{"formula": "GaN(0001), with three F for every four top Ga atoms, after adsorbing 5.7 HF per nm²", "case": "removal of one surface atom as GaF3(g), 1.05 nm² cell", "xc": "r2SCAN+rVV10", "remark": "not checked against measurements; a rebuilt layer, which a real surface needn't reach; an upper bound; the polar slab has an unscreened field", "energy required for removal at the least strongly held site found, any ligands being taken from the surface [eV]": 4.37}
{"formula": "Si vacancy near the Si2N2O/Si(001) interface", "case": "2.3 Å into the Si from interface 1, at a site bonded to 4 Si", "xc": "HSE06 hybrid DFT", "remark": "one site in one model; a nearby site is lower; a lower state of another sort isn't counted; includes a wider rearrangement of the stack; not converged with the cell's size; this method missed its lab check", "E(+2/+1) − EV, with EV of Si [eV]": 0.07, "trap depth below the Si conduction band, +2/+1 transition [eV]": 1.06, "defect level (+2/+1) above EV of a-Si2N2O [eV]": 1.56, "E_CBM(a-Si2N2O) − ε(+2/+1) [eV]": 3.44}
{"formula": "α-cristobalite SiO2(101) surface with 4.9 single silanol groups per nm²", "case": "band of the Si-O stretch of OH bonded to Si (mixed with the motion of the slab's own bonds; the higher in wavenumber of 2 such; 2 modes per cell) at the reacting site after the step O-SiMe3* + SiH2Cl2 → O-SiH2Cl* + SiMe3Cl (earlier: SiMe3(NMe2) binds at O-H and loses NMe2 as HNMe2), computational cell 1.6 nm² in area", "xc": "r2SCAN+rVV10", "remark": "not checked against measurements; the product may have lower forms", "infrared band strength per cell for out-of-plane polarisation [km/mol]": 77}
{"formula": "amorphous In-Ga-O with In:Ga = 2:1", "case": "Ga atom (bonded to 5 O; 3.96 Å from the defect) (the higher in coupling of 2 such) at an O vacancy (charge +2; the missing O was bonded to 4 In; nearest metals In at 2.2 Å, In at 2.4 Å, In at 2.6 Å, In at 2.7 Å and In at 3.5 Å)", "xc": "LAK on r2SCAN geometries", "remark": "such values missed their lab check; a learned potential made the glass", "⁷¹Ga quadrupolar coupling constant C_Q [MHz]": -17.8}
{"formula": "AlSb", "sg": "F-43m", "case": "interstitial Ag, with the pure elements as reservoirs", "xc": "HSE06 hybrid DFT", "remark": "a lower state may be missing; not checked against measurements", "formation energy ΔEf with the Fermi level at the center of the bandgap [eV]": 1.33, "ground-state defect charge for EF − EV = Eg/2 [e]": 1, "defect formation energy at the valence band maximum (q = +1) [eV]": 0.46, "defect formation energy at the valence band maximum (q = 0) [eV]": 1.82}
{"formula": "amorphous In-Ga oxide (In:Ga = 1:5)", "case": "O atom (bonded to 3 Ga; 3.05 Å from the defect) at interstitial H (charge -1; as H on metal; nearest metals Ga at 1.5 Å, Ga at 2.3 Å, Ga at 2.9 Å, Ga at 3.3 Å and In at 3.4 Å)", "xc": "r2SCAN meta-GGA", "remark": "not checked against measurements; a learned potential made the glass; usually not the lowest form at this charge; without the cell's charged background, about 0.2 eV higher per unit of positive charge; with the core hole its sign may differ", "O 1s XPS binding energy shift (initial-state approximation) referenced to the mean of all O sites in the defect-free film [eV]": -0.11, "initial-state ΔBE(O 1s) vs. the same atom without the defect [eV]": -0.14}
{"formula": "silicon vacancy with 3 added hydrogen atoms near the interface of Si4O5N2 on silicon(001)", "case": "1.0 Å deep in Si, measured from interface 1", "xc": "HSE06 hybrid DFT", "remark": "one site in one model", "spin-only total magnetic moment of the supercell, charge state +1 [Bohr magnetons]": 0.00}
{"formula": "Mo substituting for Si at the (131) twin boundary in C54 TiSi2", "case": "1.37 solute atoms per nm², with a the shortest axis and c the longest", "xc": "r2SCAN meta-GGA", "minimum Mo-Si distance [Å]": 2.42, "minimum Mo-Ti distance [Å]": 2.71, "Bader partial charge on the Mo solute [e]": -0.01, "Δδn (normal expansion, relative to clean GB) [Å]": 0.11}
{"formula": "HF2⁻ attack on a SiF3-OSi(OH)F2 cluster representing SiO2 with Si–O bond rupture in aqueous medium", "case": "3 additional explicit water molecules, 1 M etchant, associative mechanism", "xc": "r2SCAN-D4/SMD//B3LYP-D4", "remark": "this method missed its lab check", "Gibbs free energy of the first intermediate (adduct) relative to the separated reactants at 25 °C [kJ/mol]": -52.7}
{"formula": "β-Si3N4(10-10) surface terminated with 4.5 NH2 and 4.5 NH per nm²", "case": "band of the Hf-Cl stretch of Cl bonded to Hf (mixed with the wag of NH2 bonded to Si; the higher in wavenumber of 2 such; 2 modes per cell) at the reacting site after the step N-H* + HfCl4 → N-HfCl3* + HCl, computational cell 1.3 nm² in area", "xc": "DFT (PBEsol)", "remark": "not checked against measurements; the product may have lower forms; less sure, as it couples to atoms that were held", "infrared band strength per cell for out-of-plane polarisation [km/mol]": 31}
{"formula": "the third transition state in the aqueous cleavage of the Si-H bond of SiH(OH)2-H by F⁻", "case": "3 further explicit waters, etchant at 1 mol/L, associative path; at this point: H transfer", "xc": "B3LYP-D4/C-PCM", "Si–H(leaving group) distance [Å]": 3.463, "magnitude of the imaginary frequency ν‡ [cm⁻¹]": 647}
{"formula": "Ta5N6", "sg": "P6_3/mcm, hexagonal", "case": "O interstitial, another low-energy site, O with 4 Ta and 6 N neighbors, 1.79 Å from the nearest ideal Ta lattice position", "xc": "RPBE on rescaled r2SCAN geometries", "remark": "not checked against measurements; the real crystal is probably full of vacancies, unlike this ideal one", "E − E_ref (no ZPE, ref. = most stable site in r2SCAN, with O adjacent to 3 Ta + 4 N) [eV]": 0.12}